compound & case & method & remark & vertical trap level E_T − E_V(a-In3GaZn2O8) for charge +1 → +2 [eV] & lattice relaxation energy following the vertical +1 → +2 transition [eV] & total mass-weighted displacement, +2/+1 [amu^½ Å] \\
\hline
an O vacancy near the interface of amorphous Al2O3 on amorphous In3GaZn2O8 & 2.3 Å into the amorphous In3GaZn2O8 from interface 1, at a site bonded to 2 Ga + 1 Zn & DFT-HSE06 & one site in one model; one charge is only metastable; includes a wider rearrangement of the stack; not converged with the cell's size; a lower structure may be missing; this method missed its lab check; includes rebonding & 0.77 & 2.81 & 25.3 \\